DFT results

tetragonal lanthanum oxyfluoride(100) surface, top layer LaOF, then LaOF by r²SCAN → Δz of surface La (positive away from the slab center) -0.16 angstrom, Δz of surface O (positive away from the slab center) -0.05 angstrom, Δz of surface F (positive away from the slab center) -0.09 angstrom
trigonal BaMg$_{2}$Sb$_{2}$ (barium magnesium antimonide) in P$\bar{3}$m1, substitutional Al on the Mg site (Al$_\text{Mg}$) by r2SCAN+rVV10 with HSE06 band edges → donor level (0/1+) above E$_{v}$ 1.34 eV, donor level (0/1+) below E$_{c}$ 0.02 eV
hexagonal CsNiI$_{3}$ (cesium nickel iodide) in P6$_{3}$/mmc, (10$\bar{1}$1) slab, top layer I (out of CsI), then Ni, CsI and 2 I, from the bulk band edges by HSE → electron affinity χ 3.6 eV
wurtzite beryllium oxide, H at an interstitial site (H$_\text{i}$) by HSE (remark: shallow levels aren't counted) → maximum stable charge 1 e, q$_{min}$ (most negative stable charge) -1 e